harmonic transition-state theory on optB88-vdW//rev-vdW-DF2 predicts that the CH$_{3}$N(CH)NH$_{2}$* fragmentation step giving CH$_{3}$NCH* + NH$_{2}$* on an Ni(111) slab (remark: the same calculation in rev-vdW-DF2 missed its lab check on barriers) has a decadic logarithm of the forward rate coefficient in s⁻¹ at 200 °C of 10.1, a decadic logarithm of the forward rate coefficient in s⁻¹ at 300 °C of 10.6, a decadic logarithm of the forward rate coefficient in s⁻¹ at 400 °C of 10.9 and a base-10 logarithm of the per-site reverse rate constant in s⁻¹ at 300 °C and unit coverages of -2.5.

B2GP-PLYP-D3(BJ)//ωB97X-D3(BJ) gives gaseous SeF3 (name: selenium trifluoride) an AEA of 3.17 eV.

PBEsol + Landauer transport gives the bcc Mo(110) / Ca-terminated CrB-type CaSi(010) junction (from bottom to top, interface supercell of 15:6 surface cells, strain no more than 0.5%, close-packed rows 19° off those of the crystal before) (remark: the same calculation in r2SCAN missed its lab check on sharp joins of pure metals; an idealized interface; may not be converged; sensitive to the cell, as the crystal has few channels; a lower structure may exist) a RA product of 7.42 fΩ m², a mean electron reflectance for upward incidence from the lower Mo of 91.9 %, a mean electron reflection probability for incidence from the upper CaSi of 50.8 % and a ballistic Landauer conductance per unit area of 0.09610 ×10¹⁵ S/m².

DFT-PBEsol predicts that Sn$_{6}$Au$_{4}$K in Fddd, orthorhombic (r²SCAN geometry, a < b < c setting) has a mean Fermi velocity v$_{F}$ of 6.45 ×10⁵ m/s.

r²SCAN + a Boltzmann size-effect model gives Ni$_{2}$CaGe$_{2}$ in I4/mmm, tetragonal ((001)-oriented single crystal, current in the (001) plane at 90° to [100], completely diffuse boundary scattering at the surfaces) (remark: not checked against measurements; its bulk resistivity comes from a calculation that missed its lab check) a ρ$_{film}$ (5 nm, 295 K) of 26.9 μΩ·cm, a ρ$_{film}$ (10 nm, 295 K) of 23.4 μΩ·cm and a ρ$_{film}$ (20 nm, 295 K) of 21.5 μΩ·cm.

scalar-relativistic ωB97M-V gives an isolated pair of neutral Ge and Hg atoms (lowest electronic state found, relative to the separate atoms) (remark: not checked against measurements) a pair potential V(r) at r = 1.4 Å of 34.78 eV, a pair potential V(r) at r = 1.5 Å of 22.26 eV, a pair potential V(r) at r = 1.6 Å of 14.17 eV, a pair potential V(r) at r = 1.8 Å of 5.473 eV, a pair potential V(r) at r = 2 Å of 1.786 eV and a pair potential V(r) at r = 2.2 Å of 0.273 eV.

transition-state theory on rev-vdW-DF2//r²SCAN+rVV10 predicts that the reaction O-H* + HfCp(NMe2)3 → O-Hf(C5H5)(NMe2)2* + HNMe2 (HfCp(NMe2)3 = (cyclopentadienyl)tris(dimethylamido)hafnium) at a full inhibitor layer of butyltrihydroxysilane (bound by Si(nBu)(OH)3 + OH* → SiC4H11O3* + H2O; 4.2 per nm²), less one molecule per cell, on amorphous HfO$_{2}$ surface with an OH density of 6.7 nm⁻² (1.19 nm² surface unit cell, gas-phase pressure of 10 Pa) (remark: not checked against measurements; a lower path may exist; from a constrained structure, not a true saddle; one patch of a glass that a learned potential made; the reference layer relaxed to a lower form; with estimated vibrations) has a decadic logarithm of the rate coefficient in s⁻¹ for reaction out of the adsorbed state at 250 °C of -36.0.

rev-vdW-DF2 gives surface-bound AlH(CH$_{3}$)Cl on aluminum-terminated θ-CuAl$_{2}$(001) a nearest-neighbor distance from adsorbate Al to surface Al of 2.62 Å, a d$_{min}$(Cl–Al), adsorbate Cl to surface Al of 2.46 Å, a d$_{min}$(H–Al), adsorbate H to surface Al of 1.75 Å, an aluminum–carbon bond length in the adsorbate of 1.96 Å, a carbon–hydrogen bond length in the adsorbate of 1.10 Å and an aluminum–chlorine bond length in the adsorbate of 2.28 Å.

DFT (LDA) predicts that o-ZrO$_{2}$ (Pca21) with Ge on 12.5% of cation sites in a clustered arrangement (fully relaxed Zr$_{28}$Ge$_{4}$O$_{64}$ supercell) (remark: not checked against measurements; uncertain, as one strain is very soft) has a K$_{VRH}$ of 211 GPa and an arithmetic mean of the Voigt and Reuss shear moduli of 91 GPa.

DFT (LDA) gives monoclinic P21/c Hf$_{0.5}$Zr$_{0.5}$O$_{2}$ co-doped with Al (6.25%) and Ta (6.25%) on the cation sublattice (relaxed lattice parameters and positions (zero stress), one Hf$_{14}$Zr$_{14}$Al$_{2}$Ta$_{2}$O$_{64}$ SQS, no configurational averaging) (remark: not checked against measurements) an energy difference from the polar Pca2_1 phase, E − E(Pca2_1) of -44.3 meV per formula unit.

r²SCAN+rVV10 predicts that the reaction Si2H6(g) + Cl* → SiH3* + SiH3Cl(g) (exchange with a surface group; the two bonds swap partners) at a surface Ge atom on Cl/Ge(111) (slab model with a 1.25 nm² lateral cell) has a ZPE correction to the adsorption energy of the unreacted adsorbed state of 0.01 eV and a ΔE$_{ZPE}$ of the overall reaction, from separated reactants to separated products of 0.04 eV.

r²SCAN+rVV10//rev-vdW-DF2 gives the reaction NiCp(NO)(g) + 2 SiH3CH3(g) → NiSi2(s) + 1/3 CpH(g) + 2/3 C2H2(g) + HCN(g) + CO(g) + 10/3 H2(g) + 2 CH3(g) (remark: this method missed its lab check, putting depositions too far uphill) an electronic energy of reaction of 4.53 eV, a thermodynamic driving force as ΔG of reaction at 200 °C, each gas at 1 bar of 0.49 eV, a thermodynamic driving force as ΔG of reaction at 300 °C, each gas at 1 bar of -0.24 eV and a thermodynamic driving force as ΔG of reaction at 400 °C, each gas at 1 bar of -0.97 eV.

r²SCAN+rVV10//rev-vdW-DF2 gives Al(C$_{6}$H$_{15}$N)Br$_{3}$(cr) (SMILES code CCN(CC)CC for C$_{6}$H$_{15}$N) (molecular crystal, space group Pna21, 4 formula units per primitive cell, an ordered model of a disordered crystal) (remark: the same calculation in rev-vdW-DF2 missed its lab check on differences between like compounds) a ΔE$_{sub}$ (static, no vibrations) of 116.1 kJ/mol and a ΔH$_{sub}$(298 K) estimated as ΔE$_{static}$ − 2RT of 111.1 kJ/mol.

r²SCAN+rVV10//rev-vdW-DF2 predicts that PF$_{2}$O* → PFO* + F* on Rh(111) (remark: not checked against measurements; the slab's lower magnetic state isn't used) has a reaction energy E$_{rxn}$, non-interacting separate adsorbates of 0.48 eV.

spin-polarized r²SCAN+rVV10 on geometries relaxed without spin gives a polar Pca2_1 Hf$_{0.5}$Zr$_{0.5}$O$_{2}$(001) slab between the Zr faces of two ZrB$_{2}$(0001) electrodes shorted together (8 cation layers thick, ordered alloy, AlB$_{2}$-type ZrB$_{2}$ strained to match the film, abrupt interfaces, single domain, polarization relative to cubic fluorite) (remark: the same calculation in r2SCAN+rVV10 missed its lab check; includes any change in the interface's bonding) a change in electron Schottky barrier height on polarization reversal (P away from minus toward the electrode) of 0.41 eV.

r²SCAN+rVV10 on rescaled r²SCAN geometries gives the V_W–O complex in WC in P$\bar{6}$m2, hexagonal (O next to 5 W and 1 C, host C displaced off the lattice sites, including the vacancy's formation, O taken from H2O with release of H2, removed W referred to the pure element) (remark: not checked against measurements) an E$_{sol}$ (no ZPE) of 6.68 eV and a solution energy E$_{sol}$ with r²SCAN ZPE of 6.47 eV.